Calculated properties

ordered Sn$_{0.2}$Si$_{0.8}$C in R3m, $\mathrm{Va_{Si}}$[0] defect (site 4 of 4), 40-atom cell, from the pure elements by LDA (remark: doubtful: it includes the strain energy of another functional's geometry) → formation energy 7.29 eV
HfTiSi2 in P21/m, neutral Hf interstitial, 32-atom cell, from the pure elements by optB88-vdW (remark: doubtful: it includes the strain energy of another functional's geometry) → formation energy 4.48 eV
W4SeTe7 in Pm, neutral Te vacancy (site 6 of 7), 24-atom cell, from the pure elements by PET-MAD-S 1.6 (machine-learned potential) (remark: doubtful: it includes the strain energy of another functional's geometry) → formation energy 2.54 eV
GeSi4 in R3m, neutral Si interstitial, 30-atom cell, Ge-rich by rev-vdW-DF2 (remark: doubtful: it includes the strain energy of another functional's geometry) → formation energy 3.73 eV
alpha-Sn in Fd-3m, neutral Cu interstitial, 32-atom cell, from the pure elements by PBE (remark: doubtful: it includes the strain energy of another functional's geometry) → formation energy 1.50 eV
AuTl2 in I4/mcm, neutral Au vacancy, 24-atom cell, Tl-rich by PET-OMAD-S (machine-learned potential) → formation energy 0.20 eV
α-AgGaO2 in R-3m, neutral Ga vacancy, 28-atom cell, from the pure elements by MACE-MPA-0 (machine-learned potential) → formation energy 7.47 eV
CGe$_{3}$ in P3m1, $\mathrm{Va_{Ge}}$[0] defect (site 6 of 6), 32-atom cell, C-rich by PBE → formation energy 0.52 eV